First-principles data

nickel vanadium oxide (NiV2O6) (C2/m); r2SCAN+U; calculated logarithmic volume derivative of the minimum direct bandgap: 1.92 eV; logarithmic volume derivative of the magnetic moment: 0.03; bulk modulus under hydrostatic loading: 35.2 GPa
CsKC2 (Pnma); DFT (r2SCAN); calculated logarithmic volume derivative of the minimum direct bandgap: 0.36 eV; bulk modulus under hydrostatic loading: 19.4 GPa
Cr2Ta2O11 (R-3m); r2SCAN+rVV10; calculated logarithmic volume derivative of the minimum direct bandgap: 0.31 eV; bulk modulus under hydrostatic loading: 24.8 GPa
barium strontium hafnium oxide (BaSrHfO4) (I4mm); DFT (r2SCAN); calculated logarithmic volume derivative of the minimum direct bandgap: -0.26 eV; bulk modulus under hydrostatic loading: 125 GPa
gallium vanadium oxide (GaV2O5) (C2/c); r2SCAN+U; calculated logarithmic volume derivative of the minimum direct bandgap: -2.19 eV; logarithmic volume derivative of the magnetic moment: 0.26; bulk modulus under hydrostatic loading: 150 GPa
NaBa4B3N6 (Im-3m); DFT (r2SCAN); calculated logarithmic volume derivative of the minimum direct bandgap: 0.97 eV; bulk modulus under hydrostatic loading: 67.8 GPa
manganese iron gallium oxide (Mn2FeGaO6) (P1); r2SCAN+U; calculated logarithmic volume derivative of the minimum direct bandgap: 2.81 eV; logarithmic volume derivative of the magnetic moment: 0.26; bulk modulus under hydrostatic loading: 185 GPa
C22H24O16Sm2 (P-1); r2SCAN+rVV10 (remark: 4f levels left out); calculated logarithmic volume derivative of the minimum direct bandgap: -0.88 eV; bulk modulus under hydrostatic loading: 28.0 GPa